We ran HSE06 on r2SCAN geometries on an O atom (neighbours Ga at 1.90 Å (which has 3 O), Zn at 1.95 Å (4 O), Zn at 2.00 Å (4 O), Zn at 2.05 Å (4 O); 2.84 Å from the defect) at an O vacancy (charge +1; the missing O was bonded to 1 Ga and 3 Zn; nearest metals Ga at 1.9 Å, Zn at 2.1 Å, Zn at 2.8 Å, Zn at 3.1 Å and Ga at 3.3 Å) in InGaZnO4 (amorphous, quench rate = 3 K/ps) (remark: not checked against measurements; a learned potential made the glass; it may ionize in a larger cell; this form is never the stable one in HSE06) and found that its A_iso(¹⁷O) is -68.3 MHz, its ¹⁷O hyperfine coupling A_xx (smallest-magnitude principal value) is -56.2 MHz, its principal ¹⁷O hyperfine coupling constant of intermediate magnitude is -56.6 MHz and its principal ¹⁷O hyperfine coupling constant of largest magnitude is -92.3 MHz.